AuCd-type MoIr, (101)-oriented surface by r2SCAN meta-GGA -> specific surface energy 3.22 J/m^2
Cd2SbBr2 (P21) by r2SCAN+D4 -> compression modulus 27 GPa
ZnGa2SnAs4 (I-4) by HSE06 hybrid DFT -> calculated E_g 0.95 eV
Ge9Se16F4 (P1) by HSE06 hybrid DFT -> calculated E_g (direct) 2.75 eV
BaAg₂₃CdNi₇F₄₈ (P-1) by r2SCAN+U -> E_form -1.66 eV/atom
Zr4ON (I41md), neutral N vacancy, N-rich by r2SCAN meta-GGA -> formation energy 3.89 eV
Ca₃Pd₁₅Bi₂ (P4/mmm) by r2SCAN meta-GGA -> ρ 10.34 g/cm3, energy above the convex hull of competing phases 36 meV per atom, cohesive energy of the solid 4.03 eV/atom, DOS at the Fermi level 0.52 per eV per atom
Rb2Cu3AlS4 (Ibam) by r2SCAN+rVV10 -> E_form -0.97 eV/atom
Sr₇PbS₈ (Fm-3m) by r2SCAN+rVV10 -> ρ 4.12 g/cm3, energy above the convex hull of competing phases 5 meV per atom, cohesive energy of the solid 4.84 eV/atom
InAlF₆ (Fm-3m) by r2SCAN meta-GGA -> cell volume per atom 14.4 Å³/atom
ζ-Ta₄C₃ (R-3m) by r2SCAN meta-GGA -> net magnetic moment μ 0.00 μ_B/atom
Mg3ZnSe4 (P-43m) by r2SCAN+rVV10 -> net magnetic moment μ 0.00 μ_B/atom